Fe4SI6 in C2 was studied in r2SCAN+U+rVV10, where its net magnetic moment μ equals 0.0 μB per atom. Lu2HgSiO6 in C2/c was studied in r2SCAN+rVV10, where its net magnetic moment μ equals 0.0 μB per atom. Li12AgTi5Si6O29 in P4mm was studied in hybrid DFT (HSE06) (remark: the magnetic order is undecided), where its net magnetic moment μ equals 0.0 μB per atom. Within DFT (r2SCAN), calcium aluminum hafnium oxide (CaAl2HfO6) in Pnnm is found to have a net magnetic moment μ of 0.0 μB per atom. Within r2SCAN+rVV10, SiTeS in I212121 is found to have a net magnetic moment μ of 0.0 μB per atom. yttrium indium hafnium telluride (YInHfTe5) in P-1 was studied in r2SCAN+rVV10, where its net magnetic moment μ equals 0.0 μB per atom. Within DFT (r2SCAN), tantalum carbide (Ta7C) in C2/m is found to have a net magnetic moment μ of 0.0 μB per atom. FeGa2AlO6 in P-6m2 was studied in r2SCAN+U, where its net magnetic moment μ equals 0.0 μB per atom. Within r2SCAN+U, cobaltous sulfate in Cmcm is found to have a net magnetic moment μ of 0.0 μB per atom. Ge2MoN4 in P21/m was studied in DFT (r2SCAN), where its net magnetic moment μ equals 0.0 μB per atom. Within r2SCAN+rVV10, iron tantalum selenide (Fe3TaSe5) in Pm is found to have a net magnetic moment μ of 0.0 μB per atom. Within HSE06+D3, Sb2SiSe5 in P21/c is found to have a net magnetic moment μ of 0.0 μB per atom. gadolinium aluminum oxide (GdAlO2) in R-3m was studied in DFT (r2SCAN) (remark: the magnetic order is undecided), where its net magnetic moment μ equals 0.0 μB per atom. Ca3CSe in P3m1 was studied in DFT (r2SCAN), where its net magnetic moment μ equals 0.0 μB per atom. Within DFT (r2SCAN), magnesium manganese nitride (Mg3Mn2N4) in Cm is found to have a net magnetic moment μ of 0.0 μB per atom. Within DFT (r2SCAN), copper zirconium oxide (Cu3ZrO4) in C2/c is found to have a net magnetic moment μ of 0.0 μB per atom. Within DFT (r2SCAN), MgSc3GeN5 in Cm is found to have a net magnetic moment μ of 0.0 μB per atom. Within r2SCAN+rVV10, Au2WSiTe5 in R3m is found to have a net magnetic moment μ of 0.0 μB per atom. Within HSE06+D3, thallium indium selenide in I4/mcm is found to have a net magnetic moment μ of 0.0 μB per atom. Within DFT (r2SCAN), Cr3Ni3Pd in P4/mmm (remark: the magnetic order is undecided) is found to have a net magnetic moment μ of 0.1 μB per atom. cobalt gallium tantalum sulfide (CoGaTaS5) in P-1 was studied in r2SCAN+rVV10, where its net magnetic moment μ equals 0.0 μB per atom. Within r2SCAN+rVV10, CdSn2 intermetallic in R-3m is found to have a net magnetic moment μ of 0.0 μB per atom. Within DFT (r2SCAN), tantalum boride (Ta4B3) in Pmmn is found to have a net magnetic moment μ of 0.0 μB per atom. Within DFT (r2SCAN), Nb3N2 in P63/mmc is found to have a net magnetic moment μ of 0.0 μB per atom.